DFT results

Compound & System & Method & Remark & Result \\
\hline
clean W(110) & Mo(CO)6 adsorbed on a full inhibitor layer of 1-octanethiol (bound by OctSH → C8H17S* + ½ H2; 6.1 per nm²), less one molecule per cell,, cell footprint 1.48 nm² & r2SCAN+rVV10 & - & minimum interatomic distance between O of the adsorbed molecule and H of the inhibitor layer 2.63 Å; precursor Mo height relative to the top of the undisturbed layer (highest heavy atom) 2.5 Å; q_Bader of the adsorbed molecule -0.07 e \\
Mo(110), with half a layer of O in threefold hollows (2×1) & tricarbonyl(trimethylenemethane)ruthenium adsorbed on a full inhibitor layer of butanethiol (bound by BuSH → C4H9S* + ½ H2; 5.0 per nm²), less one molecule per cell,, 1.82 nm² cell & r2SCAN+rVV10 & the reference layer relaxed to a lower form & minimum interatomic distance between O of the adsorbed molecule and H of the inhibitor layer 2.40 Å; precursor Ru height relative to the top of the undisturbed layer (highest heavy atom) 1.3 Å; q_Bader of the adsorbed molecule -0.01 e \\